First-principles data

Formula	Method	Remark	Activation barrier relative to the adsorbed reactant [eV]	Apparent activation barrier, referenced to the gas-phase reactant [eV]
C2H2(a) → CHC(a) + H(a) on the Ru(10-11) facet	r2SCAN+rVV10//rev-vdW-DF2	the same calculation in rev-vdW-DF2 missed its lab check	0.57	-3.14